## F3GeIn [Cm]
r2SCAN+rVV10 results
Vzz at the In nucleus: -10.2 ×10²¹ V/m²
asymmetry parameter of the electric field gradient at In: 0.39
absolute value of the nuclear quadrupole coupling constant of indium: 190 MHz
max. NQR freq. (In): 31.3 MHz
Vzz at the Ge nucleus: -18.6 ×10²¹ V/m²
asymmetry parameter of the electric field gradient at Ge: 0.13

## InRbSn [P4/nmm]
HSE06 results
calculated VBM–CBM gap: 0.00 eV

## NASICON-type O12P3RbSn2
r2SCAN with spin–orbit coupling results
valence-band spin splitting: 0.00 meV
VB spin-splitting coefficient α: 0.00 eV Å
spin splitting ΔCB: 0.00 meV
conduction-band spin-splitting coefficient α: 0.00 eV Å

## C5H8N4O6 [P-1]
r2SCAN+rVV10 results
electron DOS effective mass: 3.6 m0
conduction-band effective DOS at 300 K: 1.7e+20 cm⁻³
spacing of the two lowest CBs: 0.12 eV
hole effective mass: 6.0 m0
density of states effective mass of holes: 5.2 m0
effective DOS Nv (T = 300 K): 3e+20 cm⁻³

## Pt3Bi4Te2 [P31m]
r2SCAN+rVV10 results
number of 5d electrons per platinum atom in filled states: 9.0
occupied Pt 5d band center relative to the Fermi level: -3.54 eV
number of 6s electrons per bismuth atom in filled states: 1.9
occupied Bi 6s band center relative to the Fermi level: -10.87 eV
number of 6p electrons per bismuth atom in filled states: 3.0
occupied Bi 6p band center relative to the Fermi level: -2.97 eV

## Ti2O3 [Immm]
HSE06 results
maximum absolute site-projected moment within Ti spheres: 0.64 μB

## KSnTe4V [Pm]
r2SCAN+rVV10 results
calculated min. direct gap: 0.20 eV
calculated energy gap including spin-orbit interaction: 0.17 eV

## Am3Si4 [Immm]
r²SCAN results
dNN(Si–Si): 2.34 Å
shortest Am–Si bond length: 3.05 Å

## AlMgO5P [P21/c]
r²SCAN results
splitting of the top two valence bands: 0.00 eV

## Cl6KTbTl2 [P21/c]
r2SCAN+rVV10 results
number of 3p electrons per potassium atom in filled states: 6.0
occupied K 3p band center relative to the valence band maximum: -11.57 eV
number of 6s electrons per thallium atom in filled states: 2.0
occupied Tl 6s band center relative to the valence band maximum: -2.69 eV
number of 6p electrons per thallium atom in filled states: 0.7
number of 5d electrons per terbium atom in filled states: 1.6

## Ni7Cu [Fm-3m]
r²SCAN results
relative change in magnetic moment per unit volumetric strain, (dM/M)/(dV/V): 0.77
modulus of hydrostatic compression: 214 GPa

## CoLi2O4Sn [P2/m]
r2SCAN+U results
electron effective mass along the b axis: 0.40 m0
effective mass of electrons at an angle of 10° to the crystallographic c axis: 0.46 m0
electron eff. mass (10° off the (100) normal): 0.60 m0

## ZrRhIrSn [F-43m]
r²SCAN results
imaginary part of the interband dielectric function at 0.5 eV: 137
imaginary part of the interband dielectric function at 0.75 eV: 52
imaginary part of the interband dielectric function at 1 eV: 25
imaginary part of the interband dielectric function at 1.25 eV: 11
imaginary part of the interband dielectric function at 1.5 eV: 9.9
imaginary part of the interband dielectric function at 2 eV: 14

## CH3O3 [P21/c]
r2SCAN+rVV10 shifted to the HSE06 gap results
static refractive index n(0): 1.56
ion-clamped dielectric constant: 2.43
index of refraction at 589 nm: 1.57
long-wavelength birefringence: 0.138
birefringence value (Δn) at λ = 589 nm: 0.145
Vd: 57

## Co2Sc2Ti [Immm]
r²SCAN results
(ρλ)_max (worst transport axis): 53.5 ×10⁻¹⁶ Ω m²

## AgCa2Ga4Pt3 [P-4m2]
r²SCAN results
⟨q_Bader⟩(Ca): 1.47 e
⟨q_Bader⟩(Pt): -1.41 e
⟨q_Bader⟩(Ag): -0.34 e
⟨q_Bader⟩(Ga): 0.41 e

## La2NiSb2 [P63/mmc]
r2SCAN+rVV10 results
G-modulus: 35.2 GPa
E-modulus: 91.4 GPa
ν: 0.30
ρ_calc: 6.93 g/cm³
modulus of hydrostatic compression: 74.7 GPa
universal anisotropy factor AU: 0.49

## O8PaPuV2 [P1]
r2SCAN+U results
heat of formation: -3.18 eV/atom

## LaYGe2 [Amm2]
r²SCAN results
number of 4s electrons per germanium atom in filled states: 1.3
occupied Ge 4s band center relative to the Fermi level: -8.53 eV
number of 4p electrons per germanium atom in filled states: 2.8
occupied Ge 4p band center relative to the Fermi level: -2.59 eV

## BaCu2SiSe3S [P1]
r2SCAN with spin–orbit coupling results
valence-band spin splitting: 1 meV
VB spin-splitting coefficient α: 0.08 eV Å
spin splitting ΔCB: 0.00 meV
conduction-band spin-splitting coefficient α: 0.06 eV Å

## Ba2InSbTe5 [Pnma]
r2SCAN+rVV10 results
G-modulus: 17.0 GPa
E-modulus: 43.5 GPa
ν: 0.28
ρ_calc: 5.86 g/cm³
modulus of hydrostatic compression: 32.5 GPa
universal anisotropy factor AU: 0.89
experiment: Ba2InSbTe5 (orthorhombic): density 6 g/cm³ (153 K, calculated from X-ray cell)

## MoPtV2 [P4/mmm]
r²SCAN results
(ρλ)_max (worst transport axis): 11.1 ×10⁻¹⁶ Ω m²
spin polarisation of the current: -2 %

## Ir3Mg2PtSi4 [P-4m2]
r²SCAN results
⟨q_Bader⟩(Mg): 1.65 e
⟨q_Bader⟩(Ir): -2.36 e
⟨q_Bader⟩(Pt): -1.40 e
⟨q_Bader⟩(Si): 1.30 e

## B2K2O10Se3 [Pnma]
HSE06 results
calculated VBM–CBM gap: 5.65 eV